{"formula": "amorphous oxide with a metal composition of In:Ga:Zn = 1:1:4", "case": "O atom (of a hydroxyl; neighbours Ga at 1.92 Å (which has 4 O), Zn at 2.09 Å (4 O), Zn at 2.14 Å (4 O); H at 1.004 Å; 1.0 Å from the defect) at interstitial H (charge +1; as a hydroxyl; nearest metals Ga at 2.5 Å, Zn at 2.5 Å, Zn at 2.5 Å, Zn at 2.6 Å and Zn at 2.9 Å)", "xc": "r2SCAN with a full core hole", "remark": "such values missed their lab check; a learned potential made the glass", "shift in the O K-edge absorption threshold with respect to the same atom without the defect [eV]": 1.91, "O K-edge XANES centroid shift (same atom, with defect minus without) [eV]": 0.79}
{"formula": "baddeleyite-type hafnia", "case": "Cr substituting for Hf, lowest formation energy configuration for each q", "xc": "DFT-HSE06", "remark": "the supercell may bias an open shell's anisotropy; not checked against measurements", "E_f(strained) − E_f(unstrained) for q = -1 at E_F = E_VBM, hydrostatic ΔV/V_0 = -1.5% [meV]": -36, "E_f(strained) − E_f(unstrained) for q = -1 at E_F = E_VBM, hydrostatic ΔV/V_0 = +1.5% [meV]": 56, "change in defect formation energy at -2% biaxial strain in the (001) plane for charge state -1, with the Fermi level at the VBM [meV]": -135, "change in defect formation energy at +2% biaxial strain in the (001) plane for charge state -1, with the Fermi level at the VBM [meV]": 138, "ΔE^f (q = -1, E_F = E_v, σ ∥ [100], ε = -1%) [meV]": 26, "ΔE^f (q = -1, E_F = E_v, σ ∥ [100], ε = +1%) [meV]": -22}
{"formula": "monoclinic gallium(III) oxide", "case": "N substituting for O paired with the Ga vacancy, charge -1, spin 1/2, on the Ga site with 4 O at a mean 1.84 Å and the O site with 3 Ga at a mean 1.87 Å, about C1 symmetry, nucleus: O with 1 N at 1.34 Å and 1 Ga at 2.05 Å, 1.34 Å from the atom with the most spin", "xc": "DFT-HSE06", "remark": "this charge is never the stable one", "¹⁷O HFC principal value A_ii (lowest in magnitude) [MHz]": 15.3, "¹⁷O HFC principal value A_ii (second largest in magnitude) [MHz]": 18.5, "largest-magnitude principal value of the ¹⁷O hyperfine tensor [MHz]": -116, "core contribution to the ¹⁷O Fermi contact term [MHz]": 35.8}
{"formula": "rutile germania", "case": "migration of the Al interstitial, path: the lowest for long-range travel along one line, charge +3", "xc": "DFT-r2SCAN", "remark": "not checked against measurements", "diffusion energy barrier [eV]": 0.54, "pressure derivative of the migration barrier, dE_m/dP [Å³]": 1.9, "∂E_m/∂ε_biax in the (001) plane, tensile strain positive [meV/%]": -38, "strain sensitivity of the diffusion (migration) barrier, ∂E_m/∂ε, uniaxial stress along [100], tension positive [meV/%]": -10}
{"formula": "low-cristobalite SiO2 (101) facet terminated by single silanols at 4.9/nm²", "case": "C atom (in C8H19MoN2; bonded to 3 H and C; one of 6 alike) of the adsorbed product of the step O-Mo(NtBu)2(NMe2)* → O-MoH(NtBu)2* + MeN=CH2 (earlier: Mo(NtBu)2(NMe2)2 binds at O-H and loses NMe2 as HNMe2), surface coverage 0.61 nm⁻²", "xc": "PBEsol ΔSCF on r2SCAN+rVV10 geometries", "remark": "not checked against measurements; the product may have lower forms", "core-level C 1s binding-energy shift (relative to C bonded to 3 H and C in gaseous Mo(NtBu)2(NMe2)2) [eV]": 0.10}
{"formula": "bcc molybdenum (110) junction containing 12.5 nitrogen atoms per square nanometre at the interface", "case": "stacking from bottom to top, close-packed rows parallel", "xc": "LAK + Landauer transport", "remark": "the same calculation in r2SCAN missed its lab check on sharp joins of pure metals; an idealized interface", "area-specific resistance [fΩ m²]": 1.35, "average probability of electron reflection [%]": 60.1, "Landauer G/A [×10¹⁵ S/m²]": 0.4452}
{"formula": "amorphous Al2O3 with 7.2×10¹⁴ OH/cm²", "case": "reaction [C2H5O]* + Hf(NMe2)4 → NMe2* + [C2H5O]Hf(NMe2)3 (Hf(NMe2)4 = tetrakis(dimethylamido)hafnium) at a full inhibitor layer of ethanol (bound by EtOH + OH* → C2H5O* + H2O; 5.4 per nm²), less one molecule per cell,, in-plane cell area 1.11 nm², pressure of the gas 10 Pa", "xc": "transition-state theory on optB88-vdW//r2SCAN+rVV10", "remark": "not checked against measurements; from a constrained structure, not a true saddle; one patch of a glass that a learned potential made; the slab has a lower form; with estimated vibrations", "Arrhenius activation energy of the reaction from the adsorbed state at 250 °C [eV]": 1.27, "log10 of the first-order rate constant for reaction of the adsorbed species, in s⁻¹, at 250 °C": -2.3, "log10(k_rev/s⁻¹) at 250 °C": 3.5, "decadic logarithm of the reaction probability per incident molecule at 250 °C": -11.1}
{"formula": "a-Si3N4 surface bearing 4.3 NH2 groups and 4.3 NH groups per nm²", "case": "reaction N-H* + MoO2Cl2 → N-MoO2Cl* + HCl at a full inhibitor layer of CF3C2H4SH (bound by CF3C2H4SH + NH2* → C3H4SF3* + NH3; 3.4 per nm²), 1.16 nm² surface unit cell", "xc": "r2SCAN+rVV10", "remark": "an unconfirmed saddle; one patch of a glass that a learned potential made; the slab has a lower form", "Bader partial charge on the reacting N atom in the transition-state structure [e]": -1.98, "Bader partial charge on the reacting H atom in the transition-state structure [e]": 0.43, "Bader partial charge on the reacting Mo atom in the transition-state structure [e]": 2.49, "Bader partial charge on the reacting Cl atom in the transition-state structure [e]": -0.57}
{"formula": "OH/H-terminated Si(100)-(2×1) (one of each per dimer, all OH on the same side of the dimer row)", "case": "band of the Si-O stretch of OH bonded to Si (4 modes per cell), 1.2 nm² supercell", "xc": "DFT-PBEsol", "remark": "not checked against measurements; rough, from few k-points", "infrared intensity per cell, sum of the two in-plane polarizations [km/mol]": 310}
{"formula": "amorphous In-Zn oxide (In:Zn = 1:3)", "case": "Zn atom (bonded to 3 O and 1 H; to 4 O without the defect; 1.72 Å from the defect) at an O vacancy holding one H (charge +1; as H on metal; the missing O was bonded to 1 In and 3 Zn; nearest metals Zn at 2.0 Å, Zn at 2.0 Å, In at 2.4 Å, Zn at 2.4 Å and Zn at 3.2 Å)", "xc": "HSE06 on r2SCAN geometries", "remark": "such values missed their lab check; a learned potential made the glass", "nuclear quadrupole coupling constant C_Q of ⁶⁷Zn [MHz]": 16.6}
{"formula": "reaction Ru(CH3C(CH)C(CH2)CH3)* → Ru* + CH3C(CH)C(CH2)CH3* on Ru/Si-terminated CsCl-type RuSi(110)", "xc": "harmonic transition-state theory on r2SCAN+rVV10//rev-vdW-DF2", "remark": "the same calculation in rev-vdW-DF2 missed its lab check on barriers; a much lower path may exist; an earlier saddle may be higher; only an estimate, as no saddle converged", "log10 of the rate constant of the forward reaction in s⁻¹ at 200 °C": -6.7, "log10 of the rate constant of the forward reaction in s⁻¹ at 300 °C": -3.4, "log10 of the rate constant of the forward reaction in s⁻¹ at 400 °C": -1.1, "log10 of the reverse rate constant in s⁻¹ at 300 °C, per site at unit coverages": 4.9}
{"formula": "amorphous oxide with a metal composition of In:Ga:Zn = 2:1:1", "case": "In atom (bonded to 6 O; 3.78 Å from the defect) at an O vacancy holding two H (charge 0; as two H on metals; the missing O was bonded to 1 In, 1 Ga and 1 Zn; nearest metals Zn at 1.5 Å, Ga at 2.0 Å, In at 2.2 Å, Ga at 2.8 Å and Zn at 3.7 Å)", "xc": "HSE06 on r2SCAN geometries", "remark": "such values missed their lab check, which had only other elements; a learned potential made the glass", "¹¹⁵In nuclear quadrupole coupling constant (C_Q) [MHz]": 158}
{"formula": "single Ni adatom at an A step (with a square microfacet) of Ru(0001)", "xc": "DFT-PBEsol", "d(Ru)_min at the bottom of the step [Å]": 2.41, "q_B at the foot of the step [e]": 0.00, "absolute value of the Hirshfeld magnetic moment at the step's foot [Bohr magnetons]": 0.00}
{"formula": "amorphous HfO2 on amorphous SiO2", "case": "O atom (bonded to 1 Si at 1.65 Å and 2 Hf at 2.14 to 2.32 Å; 2.3 Å from the defect's centre; 1.2 Å into the amorphous HfO2 from the interface) at an O vacancy (charge +2; 2.7 Å into the amorphous HfO2 from the interface) in a stack", "xc": "r2SCAN ΔSCF on HSE06 geometries", "remark": "atoms' shifts narrowly missed their lab check; one small model of the interface; includes a wider rearrangement of the stack", "E_B(O 1s, with defect) − E_B(O 1s, same atom without defect) [eV]": 1.17}
{"formula": "B adatom defect in free-standing monolayer WSe2 (2H phase)", "xc": "dielectric-dependent range-separated hybrid r2SCAN", "remark": "the same atoms are lower as another defect; such values missed their lab check", "(0/+1) defect level above the top of the valence band [eV]": 1.29, "(0/+1) defect level below the bottom of the conduction band [eV]": 1.29, "vacuum-referenced (+1/0) charge transition level [eV]": -4.48, "(-1/0) defect level above the top of the valence band [eV]": 2.22, "(-1/0) defect level below the bottom of the conduction band [eV]": 0.36, "vacuum-referenced (0/-1) charge transition level [eV]": -3.55}
{"formula": "ZrN (zirconium mononitride)", "sg": "Fm-3m", "case": "Si substituting for Zr, rich limits from the elemental reference phases or the onset of spontaneous vacancy formation, neglecting secondary compound phases", "xc": "RPBE on r2SCAN geometries", "remark": "not checked against measurements", "solution energy of Si under Zr-rich conditions, relative to bulk Si [eV]": 4.18, "solution energy of Si under N-rich conditions, relative to bulk Si [eV]": 2.21}
{"formula": "diamond-cubic germanium", "sg": "Fd-3m", "case": "substitutional W dopant, charge q = 0, 2S = 2", "xc": "PBEsol (partly with r2SCAN force constants) + T-matrix and Boltzmann transport", "remark": "the same calculation in r2SCAN missed its lab check; leaves out scattering by the defect's spin or reorientation; from a small supercell, whose images affect the defect strongly; the host's gap nearly or wholly closes in this functional", "defect concentration giving Δκ_L/κ_L,0 = −10% at 300 K [cm^-3]": 7.4e+18, "defect concentration giving Δκ_L/κ_L,0 = −50% at 300 K [cm^-3]": 1.6e+20}
{"formula": "polar orthorhombic (Pca21) HfO2 with Fe on 12.5% of the cation sites and compensating vacancies on 3.12% of the O sites", "case": "fully relaxed, one Hf28Fe4O62 SQS, uniform switching through the tetragonal P4_2/nmc structure", "xc": "DFT-r2SCAN", "remark": "not checked against measurements", "ferroelectric switching barrier [meV per formula unit]": 83.2, "E_reversed − E_initial (dopants fixed in place) [meV per formula unit]": 65.3, "P_sp (half the switching charge along c) [μC/cm²]": 40.1}
{"formula": "zinc blende GaN with As on 8.33% of the anion sites", "case": "stress-free, Ga48N44As4 cell", "xc": "r2SCAN+rVV10", "remark": "not checked against measurements", "ΔE relative to wurtzite [meV per formula unit]": 7.4}
{"formula": "gas-phase reaction SiMe2(NH2)2 → SiMe2(NH2) + NH2", "xc": "CCSD(T)//PBE0-D3(BJ)", "remark": "not checked against measurements", "bond dissociation energy at 298 K (as an enthalpy) [kJ mol⁻¹]": 456.7}
{"formula": "reactant complex of the gas-phase oxidative addition RhCp + CH4 → RhH(CH3)Cp", "case": "S = 1", "xc": "PW6B95-D3(BJ)//ωB97X-D3(BJ)", "remark": "not checked against measurements", "enthalpy relative to the separated reactants at 298 K [kJ mol⁻¹]": -37.7}
{"formula": "underdense amorphous InGaZnO4 of density 5.24 g/cm³", "case": "O atom (bonded to 2 In and 1 Zn; 3.01 Å from the defect) at an O vacancy (charge +2; the missing O was bonded to 1 In, 1 Ga and 1 Zn; nearest metals In at 1.8 Å, Zn at 2.1 Å, Ga at 2.5 Å, Zn at 2.8 Å and Zn at 3.1 Å)", "xc": "DFT-r2SCAN", "remark": "not checked against measurements; a learned potential made the glass; includes a lasting rearrangement of the glass; without the cell's charged background, about 0.2 eV higher per unit of positive charge; with the core hole its sign may differ", "initial-state oxygen 1s core-electron binding energy minus its mean value in the film without defects [eV]": 0.15, "O 1s binding energy shift without final-state effects, relative to the same atom in the absence of the defect [eV]": -0.06}
{"formula": "clean Cu(111) surface", "case": "O atom (in O2S; bonded to S, and to Cu of the surface; one of 2 alike) of reacted SO2Cl2 (split into O2S (on Cu) and 2 × Cl (on Cu)), surface coverage 1.14 nm⁻²", "xc": "r2SCAN+rVV10", "remark": "other products may be lower", "internuclear distance of the oxygen-sulfur bond [Å]": 1.50, "adsorbate–substrate bond distance d(O–Cu) [Å]": 2.02, "vertical distance above the highest heavy atom of the adsorbate-free surface [Å]": 2.1}
{"formula": "TaSi2 (tantalum disilicide)", "sg": "P6222", "case": "vacancy-mediated migration of Co, substitutional on the Si site, paired with V_Si", "xc": "DFT-r2SCAN", "remark": "not checked against measurements; activation energies built on it missed their lab check", "migration barrier E_m (∥ [001]) [eV]": 0.76, "upper limit on the migration energy for diffusion in all three dimensions [eV]": 1.11, "peak energy of the highest impurity–vacancy exchange step, measured from the most strongly bound impurity–vacancy pair [eV]": 0.76}